Computed values

(Mg, O)-codoped c-GaN (N_Mg = 10^18.74 cm⁻³, N_O = 10^18.68 cm⁻³, T_growth = 1400 °C, anion share = 1) by VASP (PBEsol with hybrid band edges) → acceptor binding energy 0.127 eV
Cu2O, doped with 10^18.5 cm⁻³ Na, grown at 900 °C with anion share 1 by VASP (PBEsol with hybrid band edges) → acceptor binding energy 0.145 eV
Be-doped GaSb (10^20.27 cm⁻³) grown at 700 °C with an anion share of 0.82 by HSE (33% exact exchange) with PBEsol spin-orbit shift → acceptor binding energy 0.0107 eV
crystal of GeO2 with gallium doping of 10^15 per cm³, thermally annealed at 1230 °C following 1230 °C growth at anion share 1 under hydrogen at 10^0 bar by VASP (PBEsol with hybrid band edges) (remark: hydrogen from H2 or its compound with the anion, whichever gives it the lower chemical potential) → acceptor binding energy 0.178 eV
Al-doped 4H-SiC (10^20.05 cm⁻³) grown at 2100 °C with an anion share of 1 by HSE06 with charged-cell correction → acceptor binding energy 0.213 eV
Tl-doped SnSe (10^19.04 cm⁻³) grown at 300 °C with an anion share of 1 by HSE (33% exact exchange) → acceptor binding energy 0.00324 eV
GaN doped with magnesium (10^15 cm⁻³) and indium (10^19 cm⁻³) and annealed at 850 °C following growth at 860 °C in 10^0 bar of hydrogen with anion share 1 by VASP (PBEsol with hybrid band edges) (remark: hydrogen from H2 or its compound with the anion, whichever gives it the lower chemical potential) → acceptor binding energy 0.529 eV
GaSe (P doping 10^18.65/cm³, O doping 10^16/cm³, growth temp. 400°C, anion share 1) by HSE06 with PBEsol spin-orbit shift → acceptor binding energy 0.337 eV